Co_4 on clean rutile TiO₂(110), lowest-energy isomer identified, without surface reaction
functional: rev-vdW-DF2
remark: the same calculation in r2SCAN+rVV10 missed its lab check; an atom lies within the surface; includes the cost of raising sunken adatoms to the surface; includes a change of depth between the clusters; another search's cluster is lower in this method; depends on the slab's thickness
energy to detach one atom as an isolated adatom: 0.76 eV

adsorbed rhenium cluster of 6 atoms on clean GaN(101̄0), lowest-energy isomer identified, without surface reaction
functional: PBEsol
remark: the same calculation in r2SCAN+rVV10 missed its lab check; a larger cell may hold a lower, longer shape; rests on an intact structure that is metastable against reacting with the surface; the program warned about an electronic state; the flat form isn't level
energy to detach one atom as an isolated adatom: 3.88 eV